Computed values

ordered NaAlTe1.5S0.5 (#63) | DFT-HSE06 | calculated least direct gap 2.59 eV | calculated band gap with spin-orbit coupling 2.39 eV
magnesium zinc telluride Mg2ZnTe3 (#9) | r²SCAN+rVV10 | shear modulus 16 GPa | Young's modulus 43 GPa
calcium nickel palladium germanide Ca2NiPdGe2 (#115) | DFT-r2SCAN | bulk modulus 65 GPa
ThNi3 intermetallic (#51) | r²SCAN+rVV10 | volume 15.2 Å³/atom
Ruddlesden-Popper Ca4Ti3O10 | DFT-HSE06 | volume 11.6 Å³/atom
SrIr4PbGe2Si2 (#123) | DFT-r2SCAN | calculated band gap 0.00 eV
BaPbTe2 (I41/amd), (105) surface | r²SCAN+rVV10 | surface energy 0.41 J/m2
TaNiB (Pnma), (210) surface, no spin | DFT-r2SCAN | surface energy 3.06 J/m2
ZnMnO2 (Pna21), (010) surface | DFT-r2SCAN (remark: on (010), N next to Mn, H to O) | energy of NH3's fragments side by side in r2SCAN -0.11 eV
ThTe2 (P-3m1) | DD-RSH-CAM with spin-orbit coupling | calculated excess of the least direct gap over the band gap by DD-RSH-CAM 0.30 eV
lutetium titanium oxide Lu2TiO5 (#63) | r²SCAN+rVV10 | density 7.16 g/cm³ | energy above competing phases 87 meV/atom | cohesive energy 7.18 eV/atom
ScNiAl intermetallic (#74), (103) surface, spin polarization neglected | DFT-r2SCAN | surface energy 1.76 J/m2
V12O29 (P1) | DFT-r2SCAN | density 3.72 g/cm³ | cohesive energy 5.85 eV/atom
Ta3Al2C (P4132), neutral Al vacancy, Al-rich | DFT-r2SCAN | formation energy 2.48 eV
barium bismuth copper oxide Ba2BiCuO6 (#225), ion: O, by: vacancy, directions: 3 | a learned potential (on structures that it relaxed and DFT didn't) | migration barrier for O by vacancies in all three directions, by a learned potential 0.91 eV
Sc2Co3Si (P63/mmc) | DFT-r2SCAN | density 5.91 g/cm³ | energy above competing phases 14 meV/atom | cohesive energy 4.98 eV/atom | states at Fermi level 0.68 per eV per atom